Simulation summary

DFT-PBEsol predicts that Pb substituting for Li in Li2GeF6 (P42/mnm) (1 in 8) has a total spin moment ms of the cell of 1 Bohr magnetons and a largest local magnetic moment (spin contribution) of 0.249 Bohr magnetons.
DFT-r2SCAN predicts that CdHgMgS₄Zn (I-4) has a calculated energy band gap of 1.76 eV.
DFT-PBEsol gives the neutral v_{Al} defect in AlRh₂Ta (I4/mmm) (32-atom cell, from the pure elements) a defect formation enthalpy ΔHf of 2.40 eV.
DFT-HSE06 predicts that the (100) surface of Y2Rh2Au (P4/mbm) (7.1 Å film) (remark: doubtful: it includes the strain energy of another functional's geometry) has a surface energy σ of 1.45 J/m^2.
PBEsol+SOC gives a (0001) slab of AlFe₂ (P-3m1) (5.1 Å film) an electronic density of states near the Fermi level (within about 0.2 eV) of 0.773 states/eV per atom, a largest local magnetic moment (spin contribution) of 2.319 Bohr magnetons and a magnitude of the largest atomic orbital magnetic moment of 0.061 Bohr magnetons.
DFT-r2SCAN predicts that At₃CaCs (Cmcm) has a lattice parameter along the a axis of 4.783 Å, a b-axis lattice constant of 16.20 Å and a c-axis lattice parameter of 12.49 Å.
DFT-PBEsol gives a (001) slab of Fe₄ScSi₂ (P4₂/mnm) (5.6 Å film) a workfunction of 4.64 eV.
MACE-MPA-0 (machine-learned potential) predicts that a neutral Sr vacancy in SrMg3Ag2 (P6/mmm) (36-atom cell, from the pure elements) has a defect formation enthalpy ΔHf of 2.36 eV.
BEEF-vdW gives a (010)-cut slab of Rh₃ScY₂ (about 14 Å thick ({110} on the underlying cubic axes), with Pt for the outermost Rh) a workfunction of 3.49 eV.
HSE12s gives Sn substituting for Ge in A15 V3Ge (Pm-3n) (1 in 8) an electronic density of states near the Fermi level (within about 0.4 eV) of 0.811 states/eV per atom.
r2SCAN+SOC predicts that the neutral v_{Si} defect (site 1 of 2) in C₄Si₃Ta (Amm2) (32-atom cell, from the pure elements) (remark: doubtful: it includes the strain energy of another functional's geometry) has a defect formation enthalpy ΔHf of 2.41 eV.
DFT-r2SCAN gives a (100) slab of InRu₃Sc₂ (Cmmm) (6.6 Å film) an average nearest-neighbor distance of 2.723 Å, a separation of the film's two opposite outermost atomic planes of 4.655 Å and a separation of the closest pair of atoms of 2.679 Å.
DFT (LDA) gives Rh₄Sc₅Zr (P4/mmm) an electronic density of states near the Fermi level (within about 0.2 eV) of 0.718 states/eV per atom.
DFT-r2SCAN predicts that the Te_{As} defect in AsGa₃P₂ (C2/m) (1 in 6) has a lattice parameter along the a axis of 13.24 Å, a b-axis lattice constant of 3.904 Å, a c-axis lattice parameter of 11.14 Å, a doped-site bond distance d_avg, averaged over the 4 nearest neighbours of 2.658 Å and a volume change per atom of 1.541 %.
DFT-PBEsol predicts that CaMg₆Zn₆ (P6/mmm) has a bulk modulus B0 of 54 GPa.
DFT-r2SCAN gives Mg14InGa (P4/mmm) (remark: doubtful) an electronic density of states near the Fermi level (within about 0.4 eV) of 0.346 states/eV per atom.
vdW-DF-C09 gives the neutral Oᵢ defect in GePdPt (P4/nmm) (24-atom cell, from the pure elements) (remark: doubtful: it includes the strain energy of another functional's geometry) a defect formation enthalpy ΔHf of -0.44 eV.
DFT-PBEsol gives CaHf₄Zn₅ (P4/mmm) a ΔHf of -0.19 eV per atom.
WC predicts that Pb₂Pt (I4/mcm) has an electronic density of states near the Fermi level (within about 0.4 eV) of 0.497 states/eV per atom.
PET-OMat-S (machine-learned potential) predicts that the Sr_{Ba} defect (10-fold site) in Ba₄Br₆O (P6₃mc) (1 in 16) has a substitution energy of 0.24 eV.
DFT-PBEsol predicts that a (001)-cut slab of AuCa₄Pt (about 11 Å thick (on the ordered crystal's own axes), with Cd for the outermost Ca) has a workfunction of 3.07 eV.
DFT-HSE06 predicts that a (11-20) slab of Al₃As₃InP (P3m1) (4.0 Å film) has a calculated energy band gap of 2.67 eV.
DFT-HSE06 gives a neutral Ni vacancy in WRhPtNi (I-4m2) (32-atom cell) an electronic density of states near the Fermi level (within about 0.4 eV) of 0.418 states/eV per atom.
DFT-r2SCAN predicts that a sheet of SnZrO3 (R-3) (2 layers) has an ionization potential of 5.26 eV.
DFT-r2SCAN predicts that the (11-20) surface of Ba3Sr (P-6m2) (6.4 Å film) has a calculated energy band gap of 0.00 eV.
DFT-r2SCAN gives Al₄Co₅RuTiW (Pmmm) an average bond length from Co to its 8 closest atoms of 2.525 Å.
WC predicts that a (100) slab of AgLaSe₃Sr (P2₁/m) (22.9 Å film) has a calculated Eg (direct) of 1.205 eV.
WC gives a (010) slab of Ag₅BaGa₂ (Immm) (3.8 Å film) an electronic density of states near the Fermi level (within about 0.2 eV) of 0.523 states/eV per atom.
PBEsol+DMFT gives the (100) surface of Rh2O3(II)-type Fe2O3 (Pbcn) (10.3 Å film) a largest screened d-shell local moment in the paramagnetic phase of 4.751 Bohr magnetons and a maximum equal-time d-shell moment of 4.774 Bohr magnetons.
r2SCAN+D3(BJ) predicts that a nanosheet of NbS₄Se₂Sn₂ (C2/m) (3 layers) has an average nearest-neighbor distance of 2.541 Å, a vertical distance between the top and bottom atoms of 15.06 Å and an average interlayer distance d of 5.959 Å.
DFT-r2SCAN predicts that a (11-20) slab of Ag₃Co₄Ir (P3m1) (4.0 Å film) has a workfunction of 4.33 eV.
DFT-PBEsol gives a neutral V vacancy (site 1 of 3) in TiV3O8 (Pm) (24-atom cell) (remark: doubtful: the moment doesn't fit the electron count, so bands are partly filled on this k-mesh) an electronic density of states near the Fermi level (within about 0.4 eV) of 0.292 states/eV per atom, a spin polarisation of the electronic states near the Fermi level of 24.41 %, a total spin moment ms of the cell of 0.859 Bohr magnetons and a largest local magnetic moment (spin contribution) of 0.214 Bohr magnetons.